MoPd4 [I4/m, no. 87], +3% isotropic strain within the (001) plane by PBEsol (remark: without LO-TO splitting) => ω_max(Γ) 210 1/cm
Y2InBiO7 [Ama2, no. 40] by r²SCAN (remark: without LO-TO splitting) => ω_max(Γ) 721 1/cm
Pt2GeSi [Fm-3m, no. 225] by PBEsol (remark: without LO-TO splitting) => ω_max(Γ) 192 1/cm
NaICl2 [C2/c, no. 15], -1% isotropic strain within the (001) plane by HSE06 (remark: without LO-TO splitting) => ω_max(Γ) 272 1/cm
ScAg2GaS4 [I-4, no. 82] by HSE12s (remark: without LO-TO splitting) => ω_max(Γ) 366 1/cm
RbLiO2 [P6_3/mmc, no. 194] by SevenNet-0 (machine-learned potential) (remark: without LO-TO splitting) => ω_max(Γ) 798 1/cm
monoclinic SiAs [C2/m], at 3 GPa by r2SCAN+D3(BJ) (remark: without LO-TO splitting) => ω_max(Γ) 536 1/cm
NbTiMo4 [Cmmm] by r²SCAN (remark: without LO-TO splitting) => ω_max(Γ) 266 1/cm
InSeI [C2/m, no. 12] by r2SCAN+D3(BJ) (remark: without LO-TO splitting) => ω_max(Γ) 224 1/cm
Co2PtNiAlSi [I2_12_12_1, no. 24], (100)-plane biaxial strain: -1.5%, cell clamped out of plane by PET-OMAD-S (machine-learned potential) (remark: without LO-TO splitting) => ω_max(Γ) 460 1/cm
BTaO4 [F-43m, no. 216] by PBEsol (remark: without LO-TO splitting) => ω_max(Γ) 1145 1/cm
In3Al2As5 [R3m], at 4 GPa by SevenNet-l3i5+D3(BJ) (machine-learned potential) (remark: without LO-TO splitting) => ω_max(Γ) 365 1/cm
hcp Hf, -0.5% isotropic strain within the (10-10) plane by PET-MAD-S 1.6 (machine-learned potential) (remark: without LO-TO splitting) => ω_max(Γ) 115 1/cm
HfZrGe2O8 [I-4m2], +0.8% biaxial strain in the (100) plane by PBEsol (remark: without LO-TO splitting) => ω_max(Γ) 874 1/cm
Cr2SiMoC4 [P3m1, no. 156] by PET-OMat-S (machine-learned potential) (remark: without LO-TO splitting) => ω_max(Γ) 749 1/cm
IrGe2 [Fm-3m, no. 225] by PBEsol (remark: without LO-TO splitting) => ω_max(Γ) 182 1/cm
Al4GaN5 [Immm, no. 71] by r2SCAN+D4 (remark: without LO-TO splitting) => ω_max(Γ) 808 1/cm
Cd4SSe2Te [P-4m2], at 4 GPa by PBEsol (remark: without LO-TO splitting) => ω_max(Γ) 286 1/cm
B2 CoGa [Pm-3m, no. 221], uniaxial [001] strain of -1% by PBEsol (remark: without LO-TO splitting) => ω_max(Γ) 245 1/cm
NiSiO3 [R-3, no. 148], uniaxial [0001] strain of -0.75% by rigid-ion Morse (force field) (remark: without LO-TO splitting) => ω_max(Γ) 932 1/cm
Ca3Sn2PbTe6 [C2/m, no. 12], +1% isotropic strain within the (001) plane by PBEsol (remark: without LO-TO splitting) => ω_max(Γ) 163 1/cm
HfZrMn4 [F-43m, no. 216] by HSE06 (remark: doubtful; without LO-TO splitting) => ω_max(Γ) 326 1/cm
InGaBAs3 [Imm2, no. 44] by r²SCAN (remark: without LO-TO splitting) => ω_max(Γ) 572 1/cm
CdSnSeTe [R-3m, no. 166], keeping the PbSnSeTe lattice by PBEsol (remark: without LO-TO splitting) => ω_max(Γ) 125 1/cm